Calculated properties

Within r2SCAN, HfTa3N6 (P21/m) is found to have an interband ε2 (3 eV) of 9.0 and an interband ε2 (5 eV) of 9.2.

La2Cu2Ga3 (Cmcm) was studied in r2SCAN, where its interband ε2 (0.5 eV) equals 73, its interband ε2 (0.75 eV) equals 47, its interband ε2 (1 eV) equals 25, its interband ε2 (1.25 eV) equals 23, its interband ε2 (1.5 eV) equals 23 and its interband ε2 (2 eV) equals 18.

Within r2SCAN, In3GaSn (P21/m) is found to have an interband ε2 (0.5 eV) of 164, an interband ε2 (0.75 eV) of 142, an interband ε2 (1 eV) of 97, an interband ε2 (1.25 eV) of 65, an interband ε2 (1.5 eV) of 49 and an interband ε2 (2 eV) of 23.

Within r2SCAN, Hf3Ni2CuAl3 (P-62m) is found to have an interband ε2 (3 eV) of 16 and an interband ε2 (5 eV) of 8.1.

Within r2SCAN, YNbNi (Pmmn) is found to have an interband ε2 (0.5 eV) of 70, an interband ε2 (0.75 eV) of 55, an interband ε2 (1 eV) of 60, an interband ε2 (1.25 eV) of 44, an interband ε2 (1.5 eV) of 33 and an interband ε2 (2 eV) of 22.

Pt4AuP (C2/c) was studied in r2SCAN, where its interband ε2 (3 eV) equals 14 and its interband ε2 (5 eV) equals 9.3.

Li4Cu2GaGe (P-4m2) was studied in r2SCAN, where its interband ε2 (0.5 eV) equals 122, its interband ε2 (0.75 eV) equals 42, its interband ε2 (1 eV) equals 19, its interband ε2 (1.25 eV) equals 9.5, its interband ε2 (1.5 eV) equals 5.3 and its interband ε2 (2 eV) equals 1.9.

Within r2SCAN, Co8Pd (I4/mmm) is found to have an interband ε2 (0.5 eV) of 72, an interband ε2 (0.75 eV) of 44, an interband ε2 (1 eV) of 36, an interband ε2 (1.25 eV) of 28, an interband ε2 (1.5 eV) of 22 and an interband ε2 (2 eV) of 21.